An O atom (bonded to 2 In and 1 Ga; 3.29 Å from the defect) at an O vacancy (charge 0; the missing O was bonded to 2 Ga and 1 Zn; nearest metals Zn at 1.6 Å, Ga at 1.8 Å, Ga at 1.8 Å, Zn at 3.2 Å and In at 3.4 Å) in a-InGaZnO₄ model prepared by cooling at 270 K/ps was studied in r²SCAN (remark: such values missed their lab check; a learned potential made the glass), where its C_Q(¹⁷O) equals 4.44 MHz and its EFG tensor asymmetry equals 0.45.